r²SCAN-D4//PBE0-D3(BJ) run on gas-phase reaction RuCp(dmpd) + NH3 → RuCp(NH2) + Hdmpd, dmpd: 2,4-dimethylpentadienyl (remark: not checked against measurements) finished: 298 K reaction enthalpy = 213.8 kJ mol⁻¹
ωB97M-V//ωB97X-D3(BJ) run on gas-phase ligand exchange between ZrF₄ and Zn(C₂H₅)₂ to form Zr(C₂H₅)F₃ and Zn(C₂H₅)F (remark: not checked against measurements) finished: ΔH_r(T = 298 K) = 102.6 kJ mol⁻¹, reaction free energy ΔG at 100 °C and 1 bar = 94.6 kJ mol⁻¹, reaction free energy ΔG at 200 °C and 1 bar = 92.6 kJ mol⁻¹, reaction free energy ΔG at 300 °C and 1 bar = 90.7 kJ mol⁻¹, reaction free energy ΔG at 400 °C and 1 bar = 88.7 kJ mol⁻¹
PBE0-D3(BJ)//ωB97X-D3(BJ) run on the gas-phase ligand exchange WCl6 + Zn(C2H5)2 → W(C2H5)Cl5 + Zn(C2H5)Cl (remark: not checked against measurements) finished: ΔH_r(T = 298 K) = -63.9 kJ mol⁻¹
PW6B95-D3(BJ)//ωB97X-D3(BJ) run on addition channel of the gas-phase MoO₂Br₂ + H₂ reaction leading to MoH(O)(OH)Br₂ (remark: not checked against measurements) finished: ΔH_r(T = 298 K) = 48.1 kJ mol⁻¹
r²SCAN-D4//PBE0-D3(BJ) run on gas-phase reaction SiH2Cl2 → SiH2Cl + Cl (remark: not checked against measurements) finished: ΔH_r(T = 298 K) = 450.1 kJ mol⁻¹
ωB97M-V//PBE0-D3(BJ) run on gas-phase reaction Nb(NtBu)(OtBu)3 → Nb(NtBu)(OH)(OtBu)2 + Me2C=CH2 (remark: not checked against measurements) finished: 298 K reaction enthalpy = 78.2 kJ mol⁻¹, reaction Gibbs free energy at 298 K and 1 bar = 18 kJ mol⁻¹, reaction Gibbs free energy at 500 K and 1 bar = -26 kJ mol⁻¹, reaction Gibbs free energy at 700 K and 1 bar = -70 kJ mol⁻¹
PBE0-D3(BJ)//ωB97X-D3(BJ) run on gas-phase reaction HfCp2Cl2 + Si(OH)(NH2)3 → Hf(OSi(NH2)3)CpCl2 + CpH, second reactant: a molecular model of a silanol on nitride; surface modeled: silicon nitride (remark: not checked against measurements) finished: ΔH_r(T = 298 K) = -17.5 kJ mol⁻¹
CCSD(T)//ωB97X-D3(BJ) (ωB97X-V for some structures) run on the gas-phase reaction MoOF4 + cyclo[NHSiH2NHSiH2] → Mo(cyclo[NSiH2NHSiH2])(OH)F4, second reactant: a molecular model of a silazane ring of two Si; surface modeled: silicon nitride (remark: not checked against measurements; a structure keeps a stray imaginary mode) finished: ΔH_r(T = 298 K) = 39.3 kJ mol⁻¹
optB88-vdW//PBE0-D3(BJ) run on the gas-phase reaction NiCl2 → NiCl + Cl finished: ΔH_r(T = 298 K) = 373.7 kJ mol⁻¹
r²SCAN-D4//ωB97X-D3(BJ) run on gas-phase reaction MoH2Cp2 + SiF(OSiH3)3 → MoHCp2F + SiH(OSiH3)3, second reactant: a molecular model of a fluoride; surface modeled: silica (remark: not checked against measurements) finished: ΔH_r(T = 298 K) = 132.1 kJ mol⁻¹
RPBE//PBE0-D3(BJ) run on gas-phase reaction Rh(acac)(cod) → Rh(acac) + cod, acac: acetylacetonate, cod: 1,5-cyclooctadiene (remark: not checked against measurements; a ground state's spin is unsure) finished: ΔH_r(T = 298 K) = 300.4 kJ mol⁻¹
CCSD(T)//ωB97X-D3(BJ) run on protonolysis reaction HfF₄(g) + HCOOH(g) → Hf(HCOO)F₃(g) + HF(g) (remark: the same calculation in ωB97M-V missed its lab check on transition metals' reaction enthalpies) finished: ΔH_r(T = 298 K) = 0.8 kJ mol⁻¹
PBE0-D3(BJ)//ωB97X-D3(BJ) run on gas-phase ligand exchange between ZrF₄ and Al(C₂H₅)₃ to form Zr(C₂H₅)F₃ and Al(C₂H₅)₂F (remark: not checked against measurements) finished: ΔH_r(T = 298 K) = 15.8 kJ mol⁻¹
r²SCAN+rVV10//PBE0-D3(BJ) run on the gas-phase reaction ZnI2 → Zn + I2 (remark: not checked against measurements) finished: ΔH_r(T = 298 K) = 286.9 kJ mol⁻¹
CCSD(T)//PBE0-D3(BJ) run on gas-phase reaction SiMe3(NMe2) + HF → SiMe2F(NMe2) + CH4 finished: 298 K reaction enthalpy = -162.9 kJ mol⁻¹
CCSD(T)//ωB97X-D3(BJ) run on gas-phase ligand exchange between IrH(CO)₄ and SiH₂Cl₂ to form IrCl(CO)₄ and SiH₃Cl (remark: not checked against measurements) finished: ΔH_r(T = 298 K) = 97.6 kJ mol⁻¹